hybrid DFT (HSE06) gives Ba2PbHfO6 in R-3 a heat of formation of -2.57 eV/atom.

rev-vdW-DF2 predicts that CsBiF4 in No. 4 has a cell volume per atom of 23.1 Å³/atom.

r2SCAN+rVV10 gives K2TeO3 in P-3 an effective hole mass mh* along the direction of smallest mass of 1.54 m_e, a largest principal effective mass of holes of 5.04 m_e, a m*_DOS,h of 2.93 m_e, a VB1–VB2 splitting at the VBM of 0.45 eV, a minimum energy spacing between the highest and second-highest valence bands near the band edge of 0.29 eV and a splitting between the spin-up and spin-down valence band maxima of 0.00 eV.

DFT (r2SCAN) predicts that Ca2CdWO6 in No. 14 has a heat of formation of -2.64 eV/atom.

hybrid DFT (HSE06) predicts that Tl2CaO2 in No. 166 has a theoretical minimum direct band gap of 2.40 eV.

r2SCAN+rVV10 with independent particles and HSE06's gap, at long wavelengths predicts that Ra2MgCl6 in No. 225 (gap: HSE06, wavelength: 589, thickness: 500) has a zero-frequency IPA refractive index n(0) of 1.81 and an independent-particle birefringence Δn in the long-wavelength limit of 0.000.

r2SCAN+rVV10 gives NaNbO2 in P-6m2 a heat of formation of -2.50 eV/atom.

r2SCAN+rVV10 predicts that CaPdN in P4/nmm has a heat of formation of -0.42 eV/atom.